First-principles data

When a complex of C incorporated on the N sublattice and the H interstitial in β-trisilicon tetranitride (charge -1, spin 1/2, on the N site with 3 Si at a mean 1.74 Å, about Cs symmetry, nucleus: N with 3 Si at 1.70 to 1.73 Å, 1.73 Å from the atom with the most spin) is calculated with r2SCAN on HSE06 geometries (remark: this charge is never the stable one), the ¹⁴N quadrupole coupling constant e²qQ/h is -1.68 MHz and the site spin magnetisation (Voronoi-cell integration) is 0.075 electrons.